Formula, Space group, Functional, Density [g cm⁻³], Energy above the convex hull of competing phases [meV atom⁻¹], Density of states at the Fermi level [per eV per atom]
HfSBr, Pmmn, rev-vdW-DF2, 6.86, 16, 0.35